First-principles data

## hexagonal Pb5GeSe6 (space group #189)
hybrid DFT (HSE06) results
volume: 28.3 Å³ per atom

## ZrNi6Ge6 (space group P-31m), Ga substituting for Ge (site 2 of 3), 1 in 18
DFT (r2SCAN) results
substitution energy: -0.43 eV

## monoclinic Mg2Hg8SeS7Te2 (space group #5)
MS1 results
remark: doubtful: it includes the strain energy of another functional's geometry
energy of formation: -0.42 eV per atom

## orthorhombic Pd13Cu3 (space group #38), substitutional Pt impurity at the Pd site (site 3 of 7), 1-in-26 replacement
PET-OMat-S (machine-learned potential) results
substitution energy: -0.14 eV